Calculated properties

## non-crystalline In–Ga–Zn oxide with [In]:[Ga]:[Zn] = 2:2:1, Ga atom (bonded to 4 O at 1.83 to 1.89 Å), defect-free, quenched sample 1
LAK on r2SCAN geometries results
remark: such values missed their lab check; a learned potential made the glass
⁷¹Ga quadrupolar coupling constant C_Q: -7.5 MHz

## O dangling bond (backed by two Hf) near the interface of amorphous HfO2 on monolayer WS2, 1.4 Å into the amorphous HfO2 from interface 2
HISS results
remark: one site in one model; the same calculation in HSE06 missed its lab check
ε(0/-1) − E_VBM (monolayer WS2): 0.07 eV

## gaseous IrO2(OH)2⁺, singlet, cation of: dihydroxodioxoiridium
ωB97X-D3(BJ) results
Ir partial atomic charge (Hirshfeld): 1.00 e
partial charge (Hirshfeld) per terminal O on the central Ir: -0.07 e
q_min (Hirshfeld, one OH ligand): 0.07 e
highest net Hirshfeld charge of any hydroxido ligand: 0.08 e

## Ti5Si3 [P63/mcm, hexagonal], oxygen diffusing interstitially, in the slowest direction, within the (001) plane
PBEsol + harmonic transition-state theory on rescaled r2SCAN geometries and vibrations results
remark: not checked against measurements
common logarithm of the diffusion constant in m² s⁻¹ at 100 °C: -68.8
common logarithm of the diffusion constant in m² s⁻¹ at 400 °C: -40.6
common logarithm of the diffusion constant in m² s⁻¹ at 800 °C: -27.6
diffusion E_a (local Arrhenius slope, 400 °C): 4.69 eV
log10 D_0 (D_0 in m²/s, T = 400 °C): -5.5

## bare Ru(0001) slab, (cyclopentadienyl)tris(dimethylamido)hafnium adsorbed on a full inhibitor layer of benzotriazole (bound by benzotriazole → C6H5N3*; 1.9 per nm²), less one molecule per cell,, 1.57 nm² cell
transition-state theory on optB88-vdW//r2SCAN+rVV10 results
remark: not checked against measurements; with estimated vibrations
E_a(molecular desorption, 250 °C) in the Arrhenius rate law: 1.41 eV
log10 of the rate coefficient for molecular desorption in s⁻¹ at 150 °C: 7.1
log10 of the rate coefficient for molecular desorption in s⁻¹ at 250 °C: 10.3
log10 of the rate coefficient for molecular desorption in s⁻¹ at 350 °C: 12.4

## the gas-phase dissociative ionization e⁻ + SiMe3(NH2) → SiMe3⁺ + NH2 + 2 e⁻
r2SCAN-D4//ωB97X-D3(BJ) results
remark: not checked against measurements
thermochemical threshold at 0 K: 10.63 eV

## removal of CO from gaseous Rh(SiH3)(CO) to leave Rh(SiH3)
r2SCAN-D4//ωB97X-D3(BJ) results
remark: not checked against measurements
bond dissociation energy at 0 K: 2.53 eV

## thermal ALD of CuAl2 on Al-terminated θ-CuAl2(001) from [CuCl]3, then Al(CH3)2Cl, then H2, doses: 10 Pa for 2 s then 100 Pa for 10 s then 100 Pa for 10 s, with 5 s purges
a mean-field microkinetic model on r2SCAN+rVV10//rev-vdW-DF2 (worse than guessing on published processes) results
remark: this model missed its lab check; growth from the precursor alone may be false; saturation is unsure, as dense layers rebuild the surface; self-limited growth, off the film's composition, with solid C favoured
net GPC (Al, 200 °C): 0.014 atoms/nm²
net GPC (Cu, 200 °C): 0.74 atoms/nm²

## HfO2/SiO2 on strained Si0.75Ge0.25(001) with the in-plane lattice constant of Si, O atom (bonded to 2 Si at 1.65 to 1.66 Å with an angle of 148°; 1.7 Å from the defect's centre; 0.1 Å into the Si0.75Ge0.25 from the Si0.75Ge0.25/SiO2 interface at the channel's upper face) at a Si dangling bond (backed by one Ge, one O and one Si) (charge 0; spin moment 1 μB; 0.6 Å into the Si0.75Ge0.25 from the Si0.75Ge0.25/SiO2 interface at the channel's upper face) in a stack
PBEsol ΔSCF on HSE06 geometries results
remark: atoms' shifts narrowly missed their lab check; one small model of the interface; the alloy is an ordered stand-in
initial-state contribution to the O 1s core-level shift relative to the same atom without the defect: 0.00 eV
final-state (screening) contribution to the O 1s binding energy shift relative to the same atom in the defect-free structure: -0.15 eV

## scission of surface-bound CH3C(O)2CHC(CH3)O into surface-bound CH3C(CH)O and CH3C(O)O on Ir(211)
rev-vdW-DF2 results
remark: not checked against measurements
ΔE_rxn (species adsorbed separately): -1.66 eV

## Al3Ti [I4/mmm, tetragonal], anti-site disordering, D022 structure, long-range order parameter 0.00, where 1 is ordered and 0 random, atoms at rest, averaged over directions
LDA + Kubo-Greenwood on PBEsol geometries results
remark: not checked against measurements; a cell changed shape, which a film might not allow
residual electrical resistivity: 113 μΩ cm

## gas-phase MoO2F2 + AlCl3 ligand-exchange product complex before dissociation into MoO2ClF and AlCl2F, singlet
PBE0-D3(BJ)//ωB97X-D3(BJ) results
remark: not checked against measurements
enthalpy at 298 K with respect to the infinitely separated reactants: -128.6 kJ/mol

## gaseous V(NEtMe)⁻, quartet, anion of: (ethylmethylamido)vanadium
ωB97X-D3(BJ) results
V–N separation: 1.932 Å

## gaseous SiCl2(OEt)⁻, singlet, anion of: dichloro(ethoxo)silicon
ωB97X-D3(BJ) results
Si partial atomic charge (Hirshfeld): 0.01 e
charge on each chlorine atom by Hirshfeld partitioning: -0.34 e
Hirshfeld fragment charge of the ethoxido ligand: -0.33 e

## bare W(110) slab, dicarbonyl(methylcyclopentadienyl)(nitrosyl)molybdenum adsorbed on a full inhibitor layer of butanethiol (bound by BuSH → C4H9* + S* + ½ H2; 2.7 per nm²), less one molecule per cell,, 1.48 nm² cell, gas at 10 Pa
transition-state theory on optB88-vdW//r2SCAN+rVV10 results
remark: not checked against measurements; with estimated vibrations
log10 of the equilibrium fractional coverage by the intact molecule at 250 °C, ignoring reactions: -3.9

## gas-phase dissociative electron attachment e⁻ + SiF3(acac) → SiF2(acac) + F⁻, acac: acetylacetonato
ωB97M-V//ωB97X-D3(BJ) results
remark: not checked against measurements
thermochemical threshold at 0 K: 1.74 eV